Q: What does ωB97M-V//r2SCAN+rVV10 give for the reaction O-H* + Hf(NEtMe)4 → O-Hf(NEtMe)3* + HNEtMe (Hf(NEtMe)4 = tetrakis(ethylmethylamido)hafnium) on amorphous Si2N2O with 1.7 NH2, 3.4 OH and 3.4 NH per nm² (1.18 nm² cell) (remark: not checked against measurements; its edge-sharing tetrahedra may be unusually reactive; one patch of a glass that a learned potential made; the slab has a lower form)?
A: The reaction energy before product desorption, relative to the separated reactants is -2.50 eV, the reaction energy between isolated reactants and isolated products is -1.60 eV, the reaction energy from the separated reactants to the separated products, with the surface annealed is -1.75 eV and the desorption energy of the gaseous by-product is 0.90 eV.

Q: What does transition-state theory on HSE06-D3(BJ)//r2SCAN+rVV10 give for tetrakis(tert-butoxo)hafnium adsorbed on a full inhibitor layer of (dimethylamino)trimethylsilane (bound by SiMe3(NMe2) + H* → SiC3H9* + C2H7N; 2.8 per nm²) on amorphous SiO2 with 4.1 OH per 100 Å² of surface (1.45 nm² supercell) (remark: not checked against measurements; one patch of a glass that a learned potential made; the slab has a lower form; with estimated vibrations)?
A: The log10 of the rate constant for non-dissociative desorption in s⁻¹ at 150 °C is 11.5.

Q: What does r2SCAN meta-GGA give for the C atom at a Σ9 [1-10] asymmetric tilt boundary with (111)/(-1-15) boundary planes in fcc Cu (ground-state interstitial site, Γ = 1/1.00 atoms/nm²) (remark: this method missed its lab check)?
A: The solute binding energy relative to an interstitial site in bulk Cu, negative if bound is -0.67 eV.

Q: What does RPBE//rev-vdW-DF2 give for *SiI3 → *SiI2 + *I over Mo(110) (remark: a reactant or product has no intact minimum; further bonds break past the saddle)?
A: The transition-state energy relative to the adsorbed reactant is 0.01 eV.